Formula & Symmetry & System & Functional & N(E) within ~0.2 eV of EF [states/eV per atom] \\
\hline
ZnNiBaAs₂(100) surface & I-4m2, No. 119 & t_film = 6.1 Å & vdW-DF3-opt1 & 0.709 \\
PtV₄(10-11) surface & R-3m, No. 166 & t_film = 10.5 Å & DFT-PBEsol & 1.085 \\
InPtY₂(110) surface & P4/mmm, No. 123 & t_film = 5.0 Å & HISS & 0.654 \\
Al₃Cu₄Ag & P3m1, No. 156 & - & HISS & 0.214 \\